Within LAK on r²SCAN geometries, an O atom (bonded to 1 In, 1 Ga and 1 Zn at 1.86 to 2.13 Å) in amorphous InGaZnO4 of low density (5.24 g/cm³) (defect-free, quenched sample 8) (remark: such values missed their lab check; a learned potential made the glass) is found to have a nuclear quadrupole coupling constant C_Q of ¹⁷O of 2.95 MHz.